Computed values

When a PtAs2(100) (Pa-3)/LiF(100) (Fm-3m) junction is calculated with r2SCAN+rVV10 with HSE06 band edges, the valence offset (film less substrate) is 4.01 eV.
We ran r2SCAN+rVV10 on MgO(100) (Fm-3m) deposited on CdO(100) (Fm-3m) and found that its work of separation is 0.731 J/m², its shortest distance across is 2.30 Å and its interface dipole is -0.0320 eV.
We ran a dielectric-dependent hybrid+SOC on KSbO3/Ba0.5Pb0.5TiO3 on SrTiO3(001) (remark: this method failed a lab check: barrier for electrons) and found that its electron barrier from the first layer into the second is 2.55 eV.
When MgGa2GeO6 (P21/c) is calculated with HSE06, the theoretical band gap is 4.1 eV.
We ran r2SCAN+rVV10 on Im-3m W(110) on Fd-3m ZnAl2O4(100), fit 2 and found that its shortest distance across is 2.06 Å and its interface dipole is -0.690 eV.
We ran r2SCAN+rVV10 on KAlF4(001) (P4/mbm) deposited on InSe(0001) (P63/mmc) and found that its work of separation is 0.141 J/m², its shortest distance across is 3.58 Å and its interface dipole is -0.131 eV.
We ran r2SCAN with HSE06 band edges on Yb in contact with InAlAs2(001) (remark: this method failed a lab check: a barrier's change between two contacts on one III–V crystal; this method failed a lab check: a barrier's change between two nitrides or other such compounds on Si or Ge) and found that its electron barrier is 0.256 eV and its hole barrier is 1.10 eV.
We ran r2SCAN+rVV10 on BiS2(110) (C2/m) deposited on MoS2(0001) (P63/mmc) and found that its work of separation is 0.306 J/m², its shortest distance across is 3.20 Å and its interface dipole is -0.0754 eV.
When P3121 AlAsO4(0001) on P-3m1 ZrS2(0001) is calculated with r2SCAN+rVV10, the work of separation is 0.319 J/m², the shortest distance across is 2.44 Å and the interface dipole is 0.646 eV.
We ran r2SCAN+rVV10 on monolayer α-In2Se3 (octahedral In down)/PtTe2 and found that its unrelaxed work of separation is 0.371 J/m², its spacing is 2.98 Å, its work function of the contact is 4.35 eV and its change of vacuum level on adding the sheet is -0.562 eV.
When P-3m1 HfS2(0001) on Pmn21 Cu2MgSiS4(010) is calculated with r2SCAN+rVV10, the work of separation is 0.298 J/m², the shortest distance across is 2.43 Å and the interface dipole is -0.0927 eV.
We ran r2SCAN+rVV10 with HSE06 band edges on a TaSi2(10-10) (P6422)/SrTiO3(110) (Pm-3m) stack (remark: this method failed a lab check: a barrier's change between two metals on one substrate) and found that its electron barrier is 0.0978 eV and its hole barrier is 3.24 eV.
When Y5ZrN6 (C2/m) is calculated with r2SCAN+rVV10, the work of adhesion to GaN(10−10) by r2SCAN+rVV10 is 1.62 J/m².
We ran r2SCAN+rVV10 on CdS(110) (F-43m) deposited on Cs2TeCl6(110) (Fm-3m) and found that its work of separation is 0.147 J/m², its shortest distance across is 2.82 Å and its interface dipole is 0.611 eV.
We ran r2SCAN+rVV10 with HSE06 band edges on Fm-3m Ag(111) on I4/mcm Ba3SiO5(112) (remark: this method failed a lab check: a barrier's change between two metals on one substrate) and found that its electron barrier is 4.27 eV and its hole barrier is 0.670 eV.
When Mn3Fe3Ga2 (P-4m2) is calculated with r2SCAN, the shear modulus is 37 GPa and the Young's modulus is 101 GPa.
When Pt(111)/TeO2(101) (paratellurite structure) is calculated with r2SCAN+rVV10, the spacing is 2.11 Å.
When PbHfO3/SrxPb1−xHfO3 (x = 0.5) on PbHfO3(001) is calculated with a dielectric-dependent hybrid+SOC (remark: this method failed a lab check: barrier for electrons), the electron barrier from the first layer into the second is 0.841 eV.
We ran r2SCAN+rVV10 on Li2PdO2(001) (Immm) deposited on SiO2(01-11) (P3221) and found that its shortest distance across is 1.63 Å.
We ran r2SCAN+rVV10 on XeF4(10-2) (P21/c) deposited on AlInAs2(112) (P-4m2) [zincblende (110)] and found that its work of separation is 5.39 J/m², its shortest distance across is 1.66 Å and its interface dipole is 1.58 eV.
When an Ar(100) (Fm-3m)/Ge(100) (Fd-3m) junction is calculated with r2SCAN+rVV10 with HSE06 band edges, the valence offset (film less substrate) is -6.56 eV and the conduction offset (film less substrate) is 3.18 eV.
When Zr(10-11) (P63/mmc) deposited on Nb4O5(201) (P42/nmc) is calculated with r2SCAN+rVV10, the work of separation is 3.09 J/m², the shortest distance across is 2.03 Å and the contact potential is 0.0902 eV.
We ran r2SCAN+rVV10 on Zn(0001) (P63/mmc) deposited on HfN(100) (Fm-3m) and found that its work of separation is 1.62 J/m², its shortest distance across is 2.52 Å and its contact potential is 2.17 eV.
When CoGa(111) (Pm-3m) deposited on ZrO2(100) (P42/nmc) is calculated with r2SCAN+rVV10, the shortest distance across is 1.92 Å and the interface dipole is 1.22 eV.